Simulation summary

We ran r2SCAN meta-GGA on rhombohedral Eu1 La1 N4 Zr2 (R-3m, #166) and found that its formation energy is -1.74 eV per atom.
We ran r2SCAN+U on hexagonal Co1 O1 (P63/mmc, #194) and found that its formation energy is -1.15 eV per atom. Measurements on Co1 O1 (Fm-3m) find a formation enthalpy of -1.23 eV/atom (298 K).
When hexagonal Be3 Co2 Hf1 (P6/mmm, #191) is calculated with DFT (PBE), the formation energy is -0.33 eV per atom.
When orthorhombic Ba2 Ce1 O4 (Cmce, #64) is calculated with r2SCAN meta-GGA, the formation energy is -3.24 eV per atom.
When orthorhombic Br1 Cl2 In3 (Cmcm, #63) is calculated with r2SCAN+rVV10, the formation energy is -0.92 eV per atom.
We ran r2SCAN+rVV10 on triclinic Bi2 Br9 Rb3 (P1, #1) and found that its formation energy is -1.35 eV per atom.
When AlB2-type LuB2 is calculated with DFT (PBE), the formation energy is -0.69 eV per atom.
When tetragonal Cs1 Li1 Se2 Zn1 (I-4m2, #119) is calculated with r2SCAN meta-GGA, the formation energy is -1.28 eV per atom.
When trigonal Hf1 Li1 Se2 (P-3m1, #164) is calculated with r2SCAN meta-GGA, the formation energy is -1.47 eV per atom.
We ran r2SCAN meta-GGA on RhPdZn2 (Fm-3m) and found that its formation energy is -0.56 eV per atom.
When NaIn3F6 (Fm-3m) is calculated with r2SCAN meta-GGA, the formation energy is -2.43 eV per atom.
We ran r2SCAN meta-GGA on hexagonal Eu1 Li1 Sb1 (P63/mmc, #194) and found that its formation energy is -1.05 eV per atom.